Ba3CaTc2N6 [No. 164] was studied in DFT (r2SCAN), where its hole effective mass in the ab plane equals 1.5 m₀ and its effective mass of holes in the c direction equals 13 m₀.
Within DFT (r2SCAN), Zr7In3N2 [No. 65] is found to have a bulk elastic modulus of 131 GPa.
Ag2SO4 [Fd-3m] was studied in DFT (r2SCAN), where its Ag 4d PDOS per atom integrated over occupied states equals 9.9, its band center ε_4d − E_VBM of occupied Ag states equals -1.91 eV, its S 3p PDOS per atom integrated over occupied states equals 1.2, its band center ε_3p − E_VBM of occupied S states equals -7.06 eV, its O 2p PDOS per atom integrated over occupied states equals 4.9 and its band center ε_2p − E_VBM of occupied O states equals -3.88 eV.
Within DFT (r2SCAN), ordered ZnIn0.5Ga4.5 [No. 141] is found to have an electric field gradient Vzz at Zn of 5.81 ×10²¹ V/m², an EFG asymmetry parameter η at the Zn site of 0.44, a magnitude of CQ(Zn) of 17.1 MHz and a highest Zn NQR frequency of 4.97 MHz.
Within DFT (r2SCAN), SrPd9Ge3 [No. 12] is found to have a ρ × λ (worst axis) of 22.8 ×10⁻¹⁶ Ω m².
Within DFT (r2SCAN), V6GaSi [Pm-3] is found to have a V 3d PDOS per atom integrated over occupied states of 4.0, a band center ε_3d − EF of occupied V states of -1.50 eV, a Ga 4s PDOS per atom integrated over occupied states of 1.2, a band center ε_4s − EF of occupied Ga states of -7.34 eV, a Ga 4p PDOS per atom integrated over occupied states of 2.7 and a band center ε_4p − EF of occupied Ga states of -2.82 eV.
NiPt6In [No. 123] was studied in DFT (r2SCAN), where its largest local spin moment inside an integration sphere equals 1.20 μ_B.
Nb2Co2Ga [No. 71] was studied in DFT (r2SCAN), where its Re εr at 633 nm wavelength equals 1.9 and its imaginary permittivity ε″ at 633 nm equals 24.
Within DFT (r2SCAN), LuWO4Cl [No. 2] is found to have a modulus of rigidity of 28.2 GPa, a Young's modulus E of 74.9 GPa, a Poisson's ratio σ of 0.33, a ρ of 6.46 g/cm3, a bulk modulus under hydrostatic loading of 68.7 GPa and a universal anisotropy of 1.9.
Ti4NiRh [No. 123] was studied in DFT (r2SCAN), where its spectral reflectance R(λ) at 450 nm equals 52 %, its spectral reflectance R(λ) at 550 nm equals 62 %, its spectral reflectance R(λ) at 633 nm equals 59 % and its spectral reflectance R(λ) at 650 nm equals 59 %.
Within DFT (r2SCAN), copper monoselenide (CuSe) [No. 216] (remark: metallic, and in good metals electrons carry most of the heat) is found to have a Pugh's ratio B/G of 6.58, a longitudinal speed of sound of 3.99 km s⁻¹, a S-wave velocity VS of 1.42 km s⁻¹, an average sound velocity of 1.61 km s⁻¹, a Debye temperature θD of 176 K and a minimum lattice thermal conductivity of 0.51 W/m-K.
Within hybrid DFT (HSE06), NiZnSn [No. 129] is found to have a calculated band gap of 0.00 eV.